Computed values

| Crystal | Space group | Case | Theory | Remark | Result |
|---|---|---|---|---|---|
| amorphous HfO2 surface with an OH density of 6.7 nm⁻² | - | reaction [CH3S]* + Hf(NMe2)4 → NMe2* + [CH3S]Hf(NMe2)3 (Hf(NMe2)4 = tetrakis(dimethylamido)hafnium) at a full inhibitor layer of methanethiol (bound by MeSH + OH* → CH3S* + H2O; 3.3 per nm²), 1.19 nm² cell | r2SCAN+rVV10 | not checked against measurements; one patch of a glass that a learned potential made | energy change of reaction from isolated reactants to adsorbed products -0.90 eV |
| aqueous cleavage of the Si-O bond of Si(OH)2-O in the ring Si(OH)2O(Si(OH)2O) (a cluster model of strained SiO2) by HF with H3O⁺ | - | 3 further explicit waters, etchant at 1 mol/L, its parts already together, associative path | ωB97M-V/C-PCM//B3LYP-D4 | this method missed its lab check | maximum Gibbs energy rise from the reactants or any minimum to a later transition state at 25 °C 31.1 kJ mol⁻¹; log10 of the per-bond transition state theory rate in s⁻¹ at 25 °C with 1 M preformed etchant complex 7.3 |
| intermediate of the gas-phase ligand exchange Rh(C2H4)2(acac) + Al(CH3)3 → Rh(C2H4)2(CH3) + Al(acac)(CH3)2 | - | singlet, with both the old and the new bonds; acac: acetylacetonate | ωB97M-V//ωB97X-D3(BJ) | not checked against measurements | enthalpy relative to the separated reactants at 298 K -71.9 kJ mol⁻¹ |
| alpha-quartz silica | P3_221 | fluorine incorporated on the oxygen sublattice adjacent to germanium incorporated on the silicon sublattice, charge 0, C1 symmetry, local vibrational mode: the only one, mainly a stretch of Si-F, in a phonon gap | r²SCAN | its lab check passed, but had no case like this | ²⁸Si→³⁰Si isotope shift of the harmonic frequency for one Si atom 1.57 Å from the defect's F -13.7 1/cm |
| Pnma Rh2Si(010) with 12.4 O atoms per nm², deposited at random and annealed | - | mean of 2 samples, 80 Å² surface cell | LAK + Boltzmann transport | the same calculation in r2SCAN missed its lab check on pure metals; a wider cell would probably scatter more; some of the deposited atoms didn't stay | surface diffuseness 1 − p (0 = fully specular) 0.700; current-direction-averaged slope of film resistivity versus inverse thickness per surface, thick-film limit 16.76 μΩ cm nm; thickness-normalised excess resistivity Δρ·d for one surface of a thick film, current in the [100] direction 21.77 μΩ cm nm; thickness-normalised excess resistivity Δρ·d for one surface of a thick film, current in the [001] direction 11.75 μΩ cm nm |
| CHC(O)CHO_ads on copper (111) | - | - | rev-vdW-DF2 | this method missed its lab check | formation energy E_f with respect to gaseous CH4, H2O and H2 5.48 eV |
| iridium | Fm-3m | freestanding nanowire (growth direction [110], diameter 1.69 nm), 43 atoms per repeat | r²SCAN | not checked against measurements | excess energy with respect to bulk at 0 K 0.616 eV/atom; energy relative to bulk, normalised to the nominal surface area (T = 0 K) 2.93 J m⁻² |
| PO surface species on a CoSi2(111) slab with silicon termination | - | - | RPBE//rev-vdW-DF2 | the same calculation in rev-vdW-DF2 missed its lab check | formation energy E_f with respect to gaseous H2O, PH3 and H2 -0.61 eV |